{"formula": "a-InGaZnO4 (cooling rate 3 K/ps)", "case": "Ga atom (bonded to 4 O; 3.24 Å from the defect) at an O vacancy (charge +2; the missing O was bonded to 1 In and 2 Ga; nearest metals Ga at 2.2 Å, In at 2.5 Å, Ga at 2.7 Å, Ga at 3.2 Å and In at 3.7 Å)", "xc": "HSE06 on r2SCAN geometries", "remark": "such values missed their lab check; a learned potential made the glass; includes a lasting rearrangement of the glass", "quadrupole coupling C_Q of ⁷¹Ga [MHz]": 31.8}